{"compound": "tetragonal NbRuCa2O6", "space_group": "I4/m", "method": "LDA", "near-Fermi-level density of states (DOS, window half-width ≈ 0.2 eV) [states/eV per atom]": 0.403, "degree of spin polarisation around E_F [%]": -76.12, "largest local spin magnetic moment μ_spin [μ_B]": 0.766}
{"compound": "orthorhombic In4AsSb3", "space_group": "Cmmm", "method": "PBEsol", "near-Fermi-level density of states (DOS, window half-width ≈ 0.2 eV) [states/eV per atom]": 0.524}
{"compound": "Heusler SnNi2V", "method": "PBE", "remark": "not the ground state", "near-Fermi-level density of states (DOS, window half-width ≈ 0.2 eV) [states/eV per atom]": 1.252, "average band velocity magnitude at E_F [10⁵ m/s]": 1.924, "degree of spin polarisation around E_F [%]": 47.89, "stiffness matrix element C11 [GPa]": 159.8, "stiffness matrix element C12 [GPa]": 161.6, "stiffness matrix element C44 [GPa]": 59.84}
{"compound": "cubic Pt2In", "space_group": "Fd-3m", "method": "PBEsol", "near-Fermi-level density of states (DOS, window half-width ≈ 0.2 eV) [states/eV per atom]": 0.810}